glassy (Al₂O₃)₀.₅₅₁(Li₂O)₀.₃₁₈(SiO₂)₀.₁₃₁; r2SCAN+rVV10 (remark: a learned potential made the glass; this method failed its lab check; its conductivities tend to be low); Allen–Feldman thermal conductivity κ_AF at T = 100 K 0.566 W/(m K); Allen–Feldman thermal conductivity κ_AF at T = 150 K 0.863 W/(m K); Allen–Feldman thermal conductivity κ_AF at T = 200 K 1.08 W/(m K); Allen–Feldman thermal conductivity κ_AF at T = 250 K 1.24 W/(m K); Allen–Feldman thermal conductivity κ_AF at T = 400 K 1.49 W/(m K); Allen–Feldman thermal conductivity κ_AF at T = 500 K 1.58 W/(m K)
amorphous Zr67Cu28Al5; r²SCAN (remark: a learned potential made the glass; this method failed its lab check); total thermal conductivity (300 K) 5.08 W/(m K); κ_e at 300 K 4.50 W/(m K); lattice component of the thermal conductivity at 300 K 0.58 W/(m K)